Calculated properties

formula & system & functional & remark & result \\
\hline
low-density amorphous InGaZnO₄ (5.24 g/cm³) & O atom (bonded to 2 In and 1 Ga at 1.87 to 2.15 Å), quenched structure 8, no defects & r²SCAN & such values missed their lab check; a learned potential made the glass & ¹⁷O NMR quadrupolar coupling parameter C_Q 5.70 MHz; quadrupole asymmetry parameter η 0.29 \\
amorphous InGaZnO_x (In/Ga/Zn molar ratio 5/1/6) & O atom (bonded to 1 In and 3 Zn; 3.96 Å from the defect) at interstitial H (charge +1; as a hydroxyl; nearest metals Zn at 2.3 Å, Zn at 2.5 Å, In at 2.5 Å, In at 2.7 Å and In at 2.9 Å) & LAK on r2SCAN geometries & such values missed their lab check; a learned potential made the glass & ¹⁷O NMR quadrupolar coupling parameter C_Q -1.47 MHz \\
amorphous InGaZnO_x (In/Ga/Zn molar ratio 3/1/2) & O atom (bonded to 2 In, 1 Ga and 1 Zn; 3.76 Å from the defect) at an O vacancy holding one H (charge +1; as H on metal; the missing O was bonded to 3 In and 1 Ga; nearest metals In at 2.0 Å, In at 2.2 Å, In at 2.3 Å, Ga at 2.8 Å and Zn at 3.2 Å) & LAK on r2SCAN geometries & such values missed their lab check; a learned potential made the glass & ¹⁷O NMR quadrupolar coupling parameter C_Q -0.95 MHz \\
Ga-Zn-O in the amorphous phase (Ga:Zn at. ratio 1:1) & O atom (bonded to 2 Ga and 1 Zn; 2.93 Å from the defect) at an O vacancy (charge 0; the missing O was bonded to 2 Ga and 2 Zn; nearest metals Ga at 1.4 Å, Ga at 1.6 Å, Zn at 2.3 Å, Zn at 2.8 Å and Zn at 2.9 Å) & r²SCAN & such values missed their lab check; a learned potential made the glass & ¹⁷O NMR quadrupolar coupling parameter C_Q 5.68 MHz; quadrupole asymmetry parameter η 0.48 \\
amorphous InGaZnO_x (In/Ga/Zn molar ratio 2/1/1) & O atom (bonded to 1 In, 1 Ga and 1 Zn; 2.89 Å from the defect) at an O vacancy (charge 0; the missing O was bonded to 1 In, 1 Ga and 1 Zn; nearest metals Ga at 1.4 Å, In at 1.8 Å, Zn at 2.0 Å, In at 3.6 Å and In at 3.8 Å) & LAK on r2SCAN geometries & such values missed their lab check; a learned potential made the glass & ¹⁷O NMR quadrupolar coupling parameter C_Q 5.39 MHz \\
amorphous InGaZnO_x (In/Ga/Zn molar ratio 1/2/1) & O atom (bonded to 1 In, 1 Ga and 1 Zn; 3.36 Å from the defect) at interstitial H (charge -1; as a hydroxyl; nearest metals In at 2.5 Å, In at 2.6 Å, In at 2.6 Å, Ga at 2.9 Å and In at 3.0 Å) & LAK on r2SCAN geometries & such values missed their lab check; a learned potential made the glass; it may ionize in a larger cell; metals trap two of the electrons, and in HSE06 such forms are almost never as stable as charge +1; includes a lasting rearrangement of the glass & ¹⁷O NMR quadrupolar coupling parameter C_Q 5.65 MHz \\
amorphous InGaZnO_x (In/Ga/Zn molar ratio 1/3/2) & O atom (bonded to 1 In and 3 Zn; 3.32 Å from the defect) at an O vacancy holding one H (charge +1; as H on metal; the missing O was bonded to 2 In, 1 Ga and 1 Zn; nearest metals Ga at 1.7 Å, In at 2.1 Å, In at 2.6 Å, Zn at 2.6 Å and Ga at 3.7 Å) & LAK on r2SCAN geometries & such values missed their lab check; a learned potential made the glass & ¹⁷O NMR quadrupolar coupling parameter C_Q -2.59 MHz \\
amorphous InGaZnO_x (In/Ga/Zn molar ratio 4/2/3) & O atom (bonded to 2 Ga and 1 Zn at 1.85 to 1.89 Å), quenched structure 6, no defects & r2SCAN with semicore states & such values missed their lab check; a learned potential made the glass & ¹⁷O NMR quadrupolar coupling parameter C_Q 4.82 MHz \\